Computed values

According to DFT (r2SCAN), MnPt₂Ni₉ intermetallic (space group P2/m, #10) has a density of states within about 0.4 eV of the Fermi level of 0.947 states/eV per atom, a spin polarisation near the Fermi level of -60.56 % and a largest spin moment on one atom of 3.551 μB.

According to DFT (LDA), Ti₃C₂Ge (space group P6₃/mmc, #194) has a density of states within about 0.4 eV of the Fermi level of 0.302 states/eV per atom.

At the DFT (LDA) level, Ag at the Ni position (Ag_{Ni}) in PtNi₂ intermetallic (space group P3̄m1, #164) (under -3% of biaxial strain in the (0001) plane ({111} on the underlying cubic axes), 5.56% Ag) shows a density of states within about 0.4 eV of the Fermi level of 1.443 states/eV per atom, a spin polarisation near the Fermi level of -56.24 %, a net spin moment of the cell of 12.38 μB and a largest spin moment on one atom of 0.688 μB.

At the DFT (r2SCAN) level, sodium zinc mercury arsenide (Na₄ZnHg₃As₄) (space group I4̄2m, #121) (remark: doubtful) shows a density of states within about 0.4 eV of the Fermi level of 0.091 states/eV per atom.

At the revPBE level, P at the C position (P_{C}) (next to 4 Mo) in MoSiC₂ (space group P3m1, #156) (1 in 16) shows a density of states within about 0.4 eV of the Fermi level of 0.381 states/eV per atom.

According to DFT (r2SCAN), a neutral C vacancy (V_{C}) (next to 3 Si and 1 Ta) in TaSiC₂ (space group R3m, #160) (28-atom cell) has a density of states within about 0.4 eV of the Fermi level of 0.327 states/eV per atom.

According to DFT (r2SCAN), hafnium zirconium niobium nitride (Hf₂Zr₃NbN₆) (space group P3m1, #156) has a density of states within about 0.4 eV of the Fermi level of 0.268 states/eV per atom.

According to optB88-vdW, Al₃V₃C₄O₄ (space group Pm, #6) has a density of states within about 0.4 eV of the Fermi level of 0.304 states/eV per atom, a spin polarisation near the Fermi level of 58.76 % and a largest spin moment on one atom of 1.203 μB.

At the DFT-PBE level, PbGeSi₄C₄Sn₂ (space group Cm, #8) shows a density of states within about 0.4 eV of the Fermi level of 0.182 states/eV per atom.

According to DFT-PBE, As at the Se position (As_{Se}) in a sheet of niobium selenide (NbSe₂) (under -0.75% of biaxial strain in its plane, 12.5% As) has a density of states within about 0.4 eV of the Fermi level of 0.818 states/eV per atom.

According to DFT-PBEsol, Mg at the Ti position (Mg_{Ti}) in TiPtNiAl₃ intermetallic (space group Amm2, #38) (25% Mg) has a density of states within about 0.4 eV of the Fermi level of 0.520 states/eV per atom.

According to r2SCAN+rVV10, Ga substituting for Si in Y2AlSi2 (space group Immm) (16.7% Ga) has a density of states within about 0.4 eV of the Fermi level of 0.465 states/eV per atom.

According to DFT-PBE, SrAg2Si2 (space group I4/mmm) has a density of states within about 0.4 eV of the Fermi level of 0.303 states/eV per atom.

According to DFT (r2SCAN), F at the O position (F_{O}) (site 2 of 2) in ruthenium oxide (Ru₂O₃) (space group C2/c, #15) (4.17% F) has a density of states within about 0.4 eV of the Fermi level of 0.373 states/eV per atom.

According to DFT (LDA), PtNi3Al4 (space group P4/mmm) has a density of states within about 0.4 eV of the Fermi level of 0.411 states/eV per atom.

According to DFT-PBEsol, a neutral Al vacancy (V_{Al}) (site 1 of 6) in Ti₂TaNbAl₁₂ intermetallic (space group Pmmm, #47) (32-atom cell) has a density of states within about 0.4 eV of the Fermi level of 0.446 states/eV per atom.

At the DFT-PBEsol level, Ta at the Th position (Ta_{Th}) in thorium scandium arsenide (ThSc₃As₄) (space group Pm3̄m, #221) (1 in 4) shows a density of states within about 0.4 eV of the Fermi level of 0.300 states/eV per atom.

At the DFT (r2SCAN) level, Fe at the Ni position (Fe_{Ni}) in PtNiCuAl₃ intermetallic (space group R3m, #160) (1 in 4) shows a density of states within about 0.4 eV of the Fermi level of 0.460 states/eV per atom, a spin polarisation near the Fermi level of -11.11 %, a net spin moment of the cell of 3.673 μB and a largest spin moment on one atom of 3.183 μB.

According to DFT-PBE, Al substituting for B (next to 2 B, 2 Co, 3 Fe and 2 Ni) in Fe2CoNiB4 (space group Pm) (25% Al) has a density of states within about 0.4 eV of the Fermi level of 0.617 states/eV per atom, a spin polarisation near the Fermi level of -22.56 %, a net spin moment of the cell of 1.784 μB and a largest spin moment on one atom of 1.106 μB.

At the DFT-PBEsol level, a neutral Pb vacancy (V_{Pb}) in KPb₂ intermetallic (space group Fd3̄m, #227) (24-atom cell) shows a density of states within about 0.4 eV of the Fermi level of 0.413 states/eV per atom.

At the DFT-PBE level, Pt at the Ni position (Pt_{Ni}) in FeNi₄ intermetallic (space group C2/m, #12) (1 in 24) shows a density of states within about 0.4 eV of the Fermi level of 1.162 states/eV per atom, a spin polarisation near the Fermi level of -60.58 %, a net spin moment of the cell of 31.44 μB and a largest spin moment on one atom of 2.817 μB.

At the DFT (r2SCAN) level, a neutral In vacancy in AuCu3-type YIn3 (space group Pm-3m) (32-atom cell) (remark: doubtful) shows a density of states within about 0.4 eV of the Fermi level of 0.406 states/eV per atom.

According to DFT (r2SCAN), lanthanum osmium arsenide (LaOs₄As₁₂) (space group Im3̄, #204) has a density of states within about 0.4 eV of the Fermi level of 0.295 states/eV per atom.

At the DFT-PBE level, RhCo intermetallic (space group R3̄m, #166) shows a density of states within about 0.4 eV of the Fermi level of 1.421 states/eV per atom, a spin polarisation near the Fermi level of -30.02 % and a largest spin moment on one atom of 1.877 μB.